First-principles data

formula; functional; valence band offset (MnS relative to InSe) [eV]; conduction band offset (MnS relative to InSe) [eV]
MnS(100) on a rhombohedral InSe(0001) substrate; r2SCAN+rVV10 with HSE06 band edges; 0.45; 2.15